According to HSE06+D3(BJ) + transition-state theory with a kT/h prefactor, a pristine Al-Sn bond near the interface of non-crystalline Al2O3 on SnO(001) (0.7 Å into the SnO from interface 1, total charge 0, reaction: Al-Sn + HCl → Al-Cl + H-Sn) (remark: one path at one site in one model; not checked against measurements) has a log10 of the zero-point-corrected forward rate per second (at 125 °C) of -0.9, a log10 of the zero-point-corrected forward rate per second (at 400 °C) of 5.0, a log10 of the zero-point-corrected reverse rate per second (at 125 °C) of 3.6 and a log10 of the zero-point-corrected reverse rate per second (at 400 °C) of 7.6.
At the HSE06 + transition-state theory with a kT/h prefactor level, a three-Ga-backed N dangling-bond trap near SiO2 on polar-face Al0.25Ga0.75N (1.0 Å into the Al0.25Ga0.75N from interface 2, the N face, (000-1), of Al0.25Ga0.75N against SiO2, total charge 0, reaction: N-H + H′2 → N-H′ + HH′) (remark: one path at one site in one model; not checked against measurements) shows a log10 of the zero-point-corrected forward rate per second (at 125 °C) of -31.5, a log10 of the zero-point-corrected forward rate per second (at 400 °C) of -13.2, a log10 of the zero-point-corrected reverse rate per second (at 125 °C) of -31.5 and a log10 of the zero-point-corrected reverse rate per second (at 400 °C) of -13.2.
At the r2SCAN+rVV10 + transition-state theory with a kT/h prefactor level, V_O near the interface of SiO2 on Si0.5Ge0.5(001), Si0.5Ge0.5 lattice-matched in plane to Si (0.9 Å into the Si0.5Ge0.5 from interface 1, total charge 0, reaction: among the atoms of Si-Si + NH3, a step that breaks N-H and forms Si-H) (remark: one path at one site in one model; a more direct path may be much lower; not checked against measurements) shows a log10 of the zero-point-corrected forward rate per second (at 125 °C) of 9.9, a log10 of the zero-point-corrected forward rate per second (at 400 °C) of 11.4, a log10 of the zero-point-corrected reverse rate per second (at 125 °C) of 3.0 and a log10 of the zero-point-corrected reverse rate per second (at 400 °C) of 7.3.
According to r2SCAN + transition-state theory with a kT/h prefactor, an N vacancy near the interface of HfO2 on GaN(0001) (0.9 Å into the GaN from interface 2, the N face, (000-1), of GaN against HfO2, total charge +2, reaction: H in the N vacancy → the vacancy + H on a nearby anion) (remark: one path at one site in one model; not checked against measurements) has a log10 of the zero-point-corrected forward rate per second (at 125 °C) of -11.4 and a log10 of the zero-point-corrected forward rate per second (at 400 °C) of -1.3.
At the r2SCAN + transition-state theory with a kT/h prefactor level, an O vacancy near the interface of amorphous La2O3 on amorphous HfO2 (1.3 Å into the amorphous HfO2 from interface 1, total charge +1, reaction: H in the O vacancy → the vacancy + H on a nearby anion) (remark: one path at one site in one model; not checked against measurements) shows a log10 of the zero-point-corrected forward rate per second (at 125 °C) of -18.4 and a log10 of the zero-point-corrected forward rate per second (at 400 °C) of -5.4.
At the HSE06 + transition-state theory with a kT/h prefactor level, a threefold-coordinated Ga atom with one dangling bond and three N neighbours, near the interface between SiO2 and the polar faces of GaN (0.7 Å into the GaN from interface 1, the Ga face, (0001), of GaN against SiO2, total charge 0, reaction: Ga-Cl + H2O → Ga-OH + HCl) (remark: one path at one site in one model; not checked against measurements) shows a log10 of the zero-point-corrected forward rate per second (at 125 °C) of -11.9, a log10 of the zero-point-corrected forward rate per second (at 400 °C) of -1.5, a log10 of the zero-point-corrected reverse rate per second (at 125 °C) of 8.6 and a log10 of the zero-point-corrected reverse rate per second (at 400 °C) of 10.6.
At the r2SCAN + transition-state theory with a kT/h prefactor level, a Si dangling bond (backed by two Si and one Ge, a model of the Pb1 centre) near the interface of SiO2/Si0.75Ge0.25(001) strained to Si (1.0 Å into the Si0.75Ge0.25 from interface 1, total charge 0, reaction: Si-H + HCl → Si-Cl + H2) (remark: one path at one site in one model; not checked against measurements) shows a log10 of the zero-point-corrected forward rate per second (at 125 °C) of -0.8, a log10 of the zero-point-corrected forward rate per second (at 400 °C) of 5.0, a log10 of the zero-point-corrected reverse rate per second (at 125 °C) of 1.6 and a log10 of the zero-point-corrected reverse rate per second (at 400 °C) of 6.5.
According to HSE06 + transition-state theory with a kT/h prefactor, a Si dangling bond back-bonded to three Si atoms near the Al2O3/Si(001) interface (0.5 Å into the Si from interface 2, the lower (001) face of Si against Al2O3, total charge 0, reaction: Si-H + HF → Si-F + H2) (remark: one path at one site in one model; not checked against measurements) has a log10 of the zero-point-corrected forward rate per second (at 125 °C) of -3.3, a log10 of the zero-point-corrected forward rate per second (at 400 °C) of 3.5, a log10 of the zero-point-corrected reverse rate per second (at 125 °C) of -10.9 and a log10 of the zero-point-corrected reverse rate per second (at 400 °C) of -0.9.
According to HISS + transition-state theory with a kT/h prefactor, near-interfacial oxygen vacancy in the SiO2/Si(001) system (0.1 Å into the Si from interface 1, total charge +1, reaction: Si-H-Si → Si-Si + H on a nearby anion) (remark: one path at one site in one model; more than one step, with one saddle converged; not checked against measurements) has a log10 of the zero-point-corrected forward rate per second (at 125 °C) of -6.0 and a log10 of the zero-point-corrected forward rate per second (at 400 °C) of 2.0.
According to r2SCAN + transition-state theory with a kT/h prefactor, a regular O atom near the interface of Si4O5N2 on Si(001) (0.5 Å into the amorphous Si4O5N2 from interface 2, total charge +1, reaction: H in a bond of the channel → H on the interface's O) (remark: one path at one site in one model; not checked against measurements) has a log10 of the zero-point-corrected forward rate per second (at 125 °C) of -5.1, a log10 of the zero-point-corrected forward rate per second (at 400 °C) of 2.5, a log10 of the zero-point-corrected reverse rate per second (at 125 °C) of 3.3 and a log10 of the zero-point-corrected reverse rate per second (at 400 °C) of 7.4.
According to HISS + transition-state theory with a kT/h prefactor, V_O near the Al2SiO5/GaN(0001) interface (2.4 Å into the amorphous Al2SiO5 from interface 1, the Ga face, (0001), of GaN against Al2SiO5, total charge 0, reaction: Si-Si + H2 → Si-H + H-Si) (remark: one path at one site in one model; the reactants have a lower arrangement; not checked against measurements) has a log10 of the zero-point-corrected forward rate per second (at 125 °C) of 4.5 and a log10 of the zero-point-corrected forward rate per second (at 400 °C) of 8.2.
At the HSE06 + transition-state theory with a kT/h prefactor level, an As dangling bond (backed by three Ga) near the interface of HfO2 on GaAs(110) (1.2 Å into the GaAs from interface 2, the lower (110) face of GaAs against HfO2, total charge 0, reaction: As-H → bare As + H in a nearby bond) (remark: one path at one site in one model; the bonds that change differ from those named; not checked against measurements) shows a log10 of the zero-point-corrected forward rate per second (at 125 °C) of -4.0, a log10 of the zero-point-corrected forward rate per second (at 400 °C) of 3.2, a log10 of the zero-point-corrected reverse rate per second (at 125 °C) of -4.1 and a log10 of the zero-point-corrected reverse rate per second (at 400 °C) of 3.1.
At the RPBE + transition-state theory with a kT/h prefactor level, a Si dangling bond (backed by two Si and one O) near the interface of HfSiO4 on Si(001) (0.6 Å into the Si from interface 2, the lower (001) face of Si against HfSiO4, total charge 0, reaction: Si-Cl + H2O → Si-OH + HCl) (remark: one path at one site in one model; more than one step, with one saddle converged; not checked against measurements) shows a log10 of the zero-point-corrected forward rate per second (at 125 °C) of -5.7 and a log10 of the zero-point-corrected forward rate per second (at 400 °C) of 2.1.
According to r2SCAN+rVV10 + transition-state theory with a kT/h prefactor, threefold-coordinated C with one dangling bond and three C neighbours, near the SiO2/diamond(111) interface (0.7 Å into the diamond from interface 1, total charge 0, reaction: C• + H2 → C-H + H) (remark: one path at one site in one model; not checked against measurements) has a log10 of the zero-point-corrected forward rate per second (at 125 °C) of 6.8 and a log10 of the zero-point-corrected forward rate per second (at 400 °C) of 9.5.
At the r2SCAN + transition-state theory with a kT/h prefactor level, a near-interface O vacancy at SiO2 on fully relaxed Si0.25Ge0.75(001) (5.4 Å into the amorphous SiO2 from interface 1, total charge 0, reaction: Si-Si + H2 → Si-H + H-Si) (remark: one path at one site in one model; may include a change elsewhere in the stack; not checked against measurements) shows a log10 of the zero-point-corrected forward rate per second (at 125 °C) of -14.4, a log10 of the zero-point-corrected forward rate per second (at 400 °C) of -3.0, a log10 of the zero-point-corrected reverse rate per second (at 125 °C) of -26.3 and a log10 of the zero-point-corrected reverse rate per second (at 400 °C) of -10.0.
At the HSE06 + transition-state theory with a kT/h prefactor level, a Si dangling bond (backed by two Si and one O) near the interface of HfO2 on Si(001) (0.6 Å into the Si from interface 2, the lower (001) face of Si against HfO2, total charge 0, reaction: Si-H + H2O → Si-OH + H2) (remark: one path at one site in one model; more than one step, with one saddle converged; not checked against measurements) shows a log10 of the zero-point-corrected forward rate per second (at 125 °C) of -7.2, a log10 of the zero-point-corrected forward rate per second (at 400 °C) of 1.3, a log10 of the zero-point-corrected reverse rate per second (at 125 °C) of -18.8 and a log10 of the zero-point-corrected reverse rate per second (at 400 °C) of -5.6.
At the HSE06 + transition-state theory with a kT/h prefactor level, a normal C-C bond near the interface between SiO2 and the polar faces of 4H-SiC (model 4) (1.1 Å into the 4H-SiC from interface 1, the Si face, (0001), of 4H-SiC against SiO2, total charge 0, reaction: C-C + H2O → C-OH + H-C) (remark: one path at one site in one model; not checked against measurements) shows a log10 of the zero-point-corrected forward rate per second (at 125 °C) of -29.2, a log10 of the zero-point-corrected forward rate per second (at 400 °C) of -11.7, a log10 of the zero-point-corrected reverse rate per second (at 125 °C) of -14.9 and a log10 of the zero-point-corrected reverse rate per second (at 400 °C) of -3.3.
At the HISS + transition-state theory with a kT/h prefactor level, near-interfacial V_O in an amorphous Al2O3/SiO2 bilayer, both layers amorphous (0.5 Å into the amorphous Al2O3 from interface 2, total charge +1, reaction: H in the O vacancy → the vacancy + H on a nearby anion) (remark: one path at one site in one model; not checked against measurements) shows a log10 of the zero-point-corrected forward rate per second (at 125 °C) of -19.1, a log10 of the zero-point-corrected forward rate per second (at 400 °C) of -5.8, a log10 of the zero-point-corrected reverse rate per second (at 125 °C) of -3.4 and a log10 of the zero-point-corrected reverse rate per second (at 400 °C) of 3.5.
At the r2SCAN + transition-state theory with a kT/h prefactor level, a regular Si-N bond near the interface of Si3N4 on Si(001) (1.8 Å into the amorphous Si3N4 from interface 1, total charge 0, reaction: among the atoms of Si-N + H2O, a step that breaks Si-N and O-H and forms Si-O and N-H) (remark: one path at one site in one model; a more direct path may be much lower; not checked against measurements) shows a log10 of the zero-point-corrected forward rate per second (at 125 °C) of -2.9, a log10 of the zero-point-corrected forward rate per second (at 400 °C) of 3.8, a log10 of the zero-point-corrected reverse rate per second (at 125 °C) of -5.7 and a log10 of the zero-point-corrected reverse rate per second (at 400 °C) of 2.1.
According to r2SCAN + transition-state theory with a kT/h prefactor, an O monovacancy near the interface of ZnO(11-20) capped with amorphous Al2O3 (2.3 Å into the ZnO from interface 1, total charge +2, reaction: H in the O vacancy + H on a nearby anion → the vacancy + H2) (remark: one path at one site in one model; the H2 is bound to the site; not checked against measurements) has a log10 of the zero-point-corrected forward rate per second (at 125 °C) of 0.3 and a log10 of the zero-point-corrected forward rate per second (at 400 °C) of 5.7.
According to r2SCAN + transition-state theory with a kT/h prefactor, V_N near the Al2O3/Al0.25Ga0.75N(0001) interface (0.9 Å into the Al0.25Ga0.75N from interface 2, the N face, (000-1), of Al0.25Ga0.75N against Al2O3, total charge +2, reaction: H in the N vacancy → the vacancy + H on a nearby anion) (remark: one path at one site in one model; not checked against measurements) has a log10 of the zero-point-corrected forward rate per second (at 125 °C) of -11.8 and a log10 of the zero-point-corrected forward rate per second (at 400 °C) of -1.5.
At the r2SCAN+rVV10 + transition-state theory with a kT/h prefactor level, a regular aluminum–oxygen bond near the interface of amorphous Al2O3 on monolayer MoS2 (2.1 Å into the amorphous Al2O3 from interface 1, total charge 0, reaction: Al-O + H2 → Al-H + H-O) (remark: one path at one site in one model; may include a change elsewhere in the stack; not checked against measurements) shows a log10 of the zero-point-corrected forward rate per second (at 125 °C) of -9.9 and a log10 of the zero-point-corrected forward rate per second (at 400 °C) of -0.3.
According to r2SCAN + transition-state theory with a kT/h prefactor, an In dangling bond (back-bonded to two As and one O) near the Al2O3/In-terminated InAs(001) interface (0.7 Å into the InAs from interface 2, the lower cation-terminated (001) face of InAs against Al2O3, total charge +1, reaction: In-H + H on an anion → bare In + H2) (remark: one path at one site in one model; not checked against measurements) has a log10 of the zero-point-corrected forward rate per second (at 125 °C) of 6.3 and a log10 of the zero-point-corrected forward rate per second (at 400 °C) of 9.2.
At the HISS + transition-state theory with a kT/h prefactor level, a threefold-coordinated Ge atom with one dangling bond and three O neighbours, near the interface between GeO2 and Ge(110) (2.0 Å into the amorphous GeO2 from interface 2, total charge 0, reaction: Ge• + H2 → Ge-H + H) (remark: one path at one site in one model; not checked against measurements) shows a log10 of the zero-point-corrected forward rate per second (at 125 °C) of 1.1 and a log10 of the zero-point-corrected forward rate per second (at 400 °C) of 6.2.